First-principles data

NbTi (#141), (110) facet, film thickness 6.8 Å / GGA-PBE / mean density of states in a window of roughly ±0.2 eV centred on E$_{F}$: 1.580 states/eV per atom
Ga$_{2}$Y (#191), (11$\bar{2}$0) facet, film thickness 12.7 Å / optB88-vdW / mean density of states in a window of roughly ±0.2 eV centred on E$_{F}$: 0.621 states/eV per atom